Simulation summary

[r²SCAN+rVV10] hexagonal CuAlO₂ (101̄0) covered by monoclinic Ca₃WO₆ (001): work of interfacial separation = 1.18 J/m^2, shortest interfacial contact distance = 1.90 Å, interface dipole = -1.08 eV
[r²SCAN+rVV10] tetragonal PbBrF (001) covered by orthorhombic PtSi (100) (remark: this method failed a lab check: work of separation): work of interfacial separation = 0.32 J/m^2